Task: estimate the r2SCAN result for Ge on V's site in V2N (P-31m).
Answer: Ge Bader charge -0.05 e, magnetic moment on the Ge atom 0 μ_B, relaxation volume ΔV_rel 3.4 Å^3, nearest Ge–N separation 2.10 angstrom and nearest Ge–V separation 2.61 angstrom

Q: What does r2SCAN give for Ge_i migration in cubic niobium(IV) carbide (#225)?
A: The net Bader charge of the Ge atom in the transition state is 0.76 e, the transition-state germanium magnetic moment is 0 μ_B, the V_rel (saddle point) is 23.0 Å^3, the shortest Ge–C separation in the transition-state geometry is 1.83 angstrom and the shortest Ge–Nb separation in the transition-state geometry is 2.21 angstrom.

Q: What does r2SCAN give for Ge_i migration in hexagonal Ta5N6 (#193)?
A: The Bader charge of Ge in the lowest-energy configuration is 1.73 e, the local magnetic moment on Ge in the most stable configuration is 0 μ_B, the relaxation volume in the lowest-energy state is 7.1 Å^3 and the minimum Ge-N distance in the ground state is 2.09 angstrom.

Q: What does r2SCAN give for the (Ge_Y–Si_Y) defect complex in bixbyite yttrium(III) oxide (charge +2, on the Y site with 6 O at 2.25 to 2.33 Å, atom: Ge with 4 O at 1.78 to 1.82 Å, part of the defect)?
A: The net Bader charge on Ge in the ground state is 2.40 e.

Task: estimate the r2SCAN result for the (Ge_La–Y_La) defect complex in hexagonal lanthanum(III) oxide (#164) (charge +1, atom: Ge with 4 O at 1.76 to 1.81 Å, part of the defect).
Answer: net Bader charge on Ge in the ground state 2.37 e

Q: What does r2SCAN give for the (Ga_Zr–Ge_Zr) defect complex in m-zirconium oxide (charge -3, atom: Ge with 3 O at 1.94 to 2.02 Å, part of the defect)?
A: The net Bader charge on Ge in the ground state is 1.40 e.

Q: What does r2SCAN give for Bi on Ge's site next to In on Ge's site in diamond-cubic Ge (Fd-3m) (at the measured lattice, charge 0)?
A: The 3-atom average of the Ge net atomic charge (Bader) at 3.1 Å from the defect center is -0.13 e, the 3-atom average of the Ge net atomic charge (Bader) at 3.4 Å from the defect center is -0.02 e, the 5-atom average of the Ge net atomic charge (Bader) at 4.3 Å from the defect center is 0.00 e and the 3-atom average of the Ge net atomic charge (Bader) at 5.0 Å from the defect center is 0.00 e.

Q: What does r2SCAN give for germanium diffusing by the vacancy mechanism in tetragonal tungsten disilicide (#139) (substituting for Si, as a complex with a vacant Si site)?
A: The net Bader charge of the Ge atom in the transition state is -0.20 e, the transition-state germanium magnetic moment is 0 μ_B, the V_rel (saddle point) is 2.0 Å^3, the shortest Ge–Si separation in the transition-state geometry is 2.60 angstrom and the shortest Ge–W separation in the transition-state geometry is 2.62 angstrom.